Calculated properties

K(UO2)2(C2O4)2(OH)·2H2O in P21/m, No. 11 was studied in r²SCAN+U, where its ΔE(VB1–VB2) equals 0.00 eV. Li2Ca2Si5O13 in P-1, No. 2 was studied in r2SCAN, where its ΔE(VB1–VB2) equals 0.00 eV. LaZnF5 in C2/c, No. 15 was studied in r2SCAN, where its ΔE(VB1–VB2) equals 0.40 eV. Within r2SCAN, Ca2ScAlSe5 in Cmc21, No. 36 is found to have a ΔE(VB1–VB2) of 0.01 eV. K6H2Cl3F in C2/m was studied in r²SCAN+rVV10, where its ΔE(VB1–VB2) equals 0.01 eV. C4H26B14N4O26 in P-1, No. 2 was studied in r²SCAN+rVV10, where its ΔE(VB1–VB2) equals 0.02 eV. Within r2SCAN, Sr2P2S6 in P21/c, No. 14 is found to have a ΔE(VB1–VB2) of 0.00 eV. Within r²SCAN+rVV10, Cs3Sn2Br3Cl4 in Immm, No. 71 is found to have a ΔE(VB1–VB2) of 0.51 eV. TlAsBr4 in C2/c was studied in r²SCAN+rVV10, where its ΔE(VB1–VB2) equals 0.22 eV. Within r2SCAN, BaEr2S4 in Pnma is found to have a ΔE(VB1–VB2) of 0.00 eV. Within r2SCAN, strontium metasilicate in P212121, No. 19 is found to have a ΔE(VB1–VB2) of 0.00 eV. Within r²SCAN+rVV10, SmErIn2Se4 in P2/m is found to have a ΔE(VB1–VB2) of 0.93 eV. Within r²SCAN+rVV10, C9H16B10O in P-1 is found to have a ΔE(VB1–VB2) of 0.23 eV. Within r2SCAN, Rb2CdHf3O8 in R3m, No. 160 is found to have a ΔE(VB1–VB2) of 0.33 eV. Within r²SCAN+rVV10, Na3ErBi2Se6 in C2/m, No. 12 is found to have a ΔE(VB1–VB2) of 0.51 eV. Within r2SCAN, ZnSbAsO6 in P-31c, No. 163 is found to have a ΔE(VB1–VB2) of 0.00 eV. CsSbCl4F2 in P42/m, No. 84 was studied in r²SCAN+rVV10, where its ΔE(VB1–VB2) equals 0.00 eV. Within r²SCAN+rVV10, C10H5BrF6O3S in P-1 is found to have a ΔE(VB1–VB2) of 0.14 eV. Within r²SCAN+rVV10, C14H10N2NiO4S4 in P-1, No. 2 is found to have a ΔE(VB1–VB2) of 0.09 eV. Within r²SCAN+rVV10, C14H14N2S3 in P-1, No. 2 is found to have a ΔE(VB1–VB2) of 0.12 eV. Within r²SCAN+rVV10, CsKCa2Sb2 in P4mm, No. 99 is found to have a ΔE(VB1–VB2) of 0.08 eV. Within r²SCAN+rVV10, IBrCl2 in P-1, No. 2 is found to have a ΔE(VB1–VB2) of 0.37 eV. CsTlGeOSe2 in C2/m, No. 12 was studied in r²SCAN+rVV10, where its ΔE(VB1–VB2) equals 0.01 eV. Within r²SCAN+rVV10, Li4HgSb2 in R-3m, No. 166 is found to have a ΔE(VB1–VB2) of 0.00 eV. Within r²SCAN+rVV10, Rb3Bi3SnS8 in R-3m, No. 166 is found to have a ΔE(VB1–VB2) of 0.00 eV. K2Zr(BO3)2 in R-3m, No. 166 was studied in r2SCAN, where its ΔE(VB1–VB2) equals 0.30 eV. Rb2UO2F4 in C2/m was studied in r2SCAN, where its ΔE(VB1–VB2) equals 0.81 eV. KSeH in R3m, No. 160 was studied in r²SCAN+rVV10, where its ΔE(VB1–VB2) equals 0.00 eV. Within r2SCAN, TbY3S6 in P21/m, No. 11 is found to have a ΔE(VB1–VB2) of 0.37 eV. Rb4CaF6 in R-3c, No. 167 was studied in r2SCAN, where its ΔE(VB1–VB2) equals 0.00 eV. Within r2SCAN, As2O5 in P212121 is found to have a ΔE(VB1–VB2) of 0.00 eV.